{"compound": "HfMoGa6", "space_group": "Cmmm", "method": "r²SCAN", "computed band gap [eV]": 0.0}
{"compound": "ZrNiSi", "space_group": "Pnma", "method": "r²SCAN", "bulk modulus [GPa]": 173}
{"compound": "Y2BiScO6", "space_group": "R-3", "method": "r²SCAN", "density [g/cm³]": 6.21, "energy above competing phases [meV/atom]": 83, "cohesive energy [eV/atom]": 6.31}
{"compound": "LaLuSi2Se6", "space_group": "R3", "method": "a fit to the RPA's screening (on r2SCAN's bands)", "inverse range of the screening [Å⁻¹]": 1.19}
{"compound": "Al4Nb3O14", "space_group": "P-1", "method": "r²SCAN", "remark": "the magnetic order is undecided", "largest atomic moment [μB]": 0.70, "magnetisation [T]": 0.06, "lead of parallel spins over the best other order [meV per magnetic atom]": 0.0}
{"compound": "RbZr3Ir3Pt2AlAs3", "space_group": "R3m", "method": "r²SCAN", "volume [Å³ per atom]": 20}
{"compound": "Al2GeO5", "space_group": "Pnma", "method": "r²SCAN", "shear modulus [GPa]": 83, "Young's modulus [GPa]": 213}
{"compound": "La10Bi8O27", "space_group": "P1", "method": "r²SCAN", "formation energy [eV per atom]": -2.7}
{"compound": "OsSeS", "space_group": "Pmn21", "method": "HSE06", "computed band gap [eV]": 0.9}
{"compound": "V4Au2C2N (0001) surface", "space_group": "P-3m1", "method": "r²SCAN", "work function [eV]": 4.5}
{"compound": "Ni5SnSi", "space_group": "P4/mmm", "method": "r²SCAN", "shear modulus [GPa]": 82, "Young's modulus [GPa]": 216}
{"compound": "BaSrSn2Se3S", "space_group": "P21", "system": "(100) surface", "method": "r²SCAN", "ionization energy [eV]": 5.0}
{"compound": "SiC", "space_group": "P63", "method": "r²SCAN", "electron effective mass [electron masses]": 0.41, "experiment": "SiC (phase not stated): electron mass 0.6 m_e (mean value)"}
{"compound": "PdAu9Ta12N10", "space_group": "Pm", "method": "r²SCAN", "formation energy [eV per atom]": -0.8}
{"compound": "Na3CuSe2", "space_group": "R-3c", "method": "r²SCAN", "magnetic moment [μB per atom]": 0.0}
{"compound": "CsPt3Ga4", "space_group": "P4/mmm", "method": "r2SCAN+rVV10", "density [g/cm³]": 9.30, "energy above competing phases [meV/atom]": 120, "cohesive energy [eV/atom]": 4.37, "states at Fermi level [per eV per atom]": 0.36}